At the SevenNet-l3i5 (machine-learned potential) level, LaTiPt2Ge2 [P-3m1] shows a ΔEf of -0.96 eV/atom. At the mBEEF level, the Ta-Ni compound TaNi3 [Pm-3m, No. 221] shows a ΔEf of -0.17 eV/atom. According to PBEsol, CuSr2P2O8 [C2/m, No. 12] has a ΔEf of -2.54 eV/atom. According to BEEF-vdW, AlIn5P4Sb2 [Pm, No. 6] has a ΔEf of -0.17 eV/atom. At the GAM level, Cu3PS4 [P-43m] shows a ΔEf of -0.17 eV/atom. According to MS-PBEl, La2Pd4In3Si (lanthanum palladium indium silicide) [P-4m2, No. 115] has a ΔEf of -0.70 eV/atom. According to r2SCAN, the Ti-Mo-W-Ir compound Ti8MoWIr6 [I4/mmm, No. 139] has a ΔEf of -0.76 eV/atom. According to PET-OMat-S (machine-learned potential), the Fe-Pd-Ni compound Fe3PdNi12 [P4/mmm, No. 123] has a ΔEf of -0.06 eV/atom. At the HSE06 level, Sb3NbO7 [C2221, No. 20] (remark: doubtful: it includes the strain energy of another functional's geometry) shows a ΔEf of -1.64 eV/atom. According to PET-MAD-S 1.6 (machine-learned potential), SnPtS4 [C2/m] (remark: doubtful: it includes the strain energy of another functional's geometry) has a ΔEf of -0.51 eV/atom. According to PBEsol, TaTi2O6 (tantalum titanium oxide) [P312, No. 149] has a ΔEf of -2.96 eV/atom. At the r2SCAN+rVV10 level, Ni4ZnGaN2 (nickel zinc gallium nitride) [P-6m2, No. 187] shows a ΔEf of 0.11 eV/atom. At the rev-vdW-DF2 level, OsAs6O12 [R-3, No. 148] shows a ΔEf of -1.24 eV/atom. According to PBEsol, Hf2TiTaO8 (hafnium titanium tantalum oxide) [C2/m, No. 12] has a ΔEf of -3.27 eV/atom. According to PBEsol, SrPtMnGe2 (strontium platinum manganese germanide) [I-4m2, No. 119] has a ΔEf of -0.57 eV/atom. At the optB88-vdW level, Hf4ZrSSe9 [Cm] (remark: doubtful: it includes the strain energy of another functional's geometry) shows a ΔEf of -1.48 eV/atom. According to BEEF-vdW, LaCuSi (lanthanum copper silicide) [P4/nmm, No. 129] has a ΔEf of -0.55 eV/atom. According to MACE-MPA-0 (machine-learned potential), the Ta-Ir-Al compound Ta2Ir2Al [P4/mbm, No. 127] has a ΔEf of -0.47 eV/atom. According to OFR2, Pd6AlSb (palladium aluminum antimonide) [Amm2, No. 38] (remark: doubtful: it includes the strain energy of another functional's geometry) has a ΔEf of -0.50 eV/atom. According to optB88-vdW, CdSc2O4 (cadmium scandium oxide) [P-42m, No. 111] (remark: doubtful: it includes the strain energy of another functional's geometry) has a ΔEf of -2.87 eV/atom. According to r2SCAN+rVV10, Hf2MoAs6 (hafnium molybdenum arsenide) [C222, No. 21] (remark: doubtful: it includes the strain energy of another functional's geometry) has a ΔEf of -0.35 eV/atom. At the LAK level, Ni2O3 [Ia-3] (remark: doubtful: it includes the strain energy of another functional's geometry) shows a ΔEf of -1.24 eV/atom. When Ni2O3 (phase not stated) is measured, the formation enthalpy is -489.5 kJ/mol. According to N12, AgCu2GaTe4 [I-42m] has a ΔEf of -0.10 eV/atom. According to r2SCAN, BaAgNaSe2 (barium silver sodium selenide) [Cmme, No. 67] has a ΔEf of -1.22 eV/atom.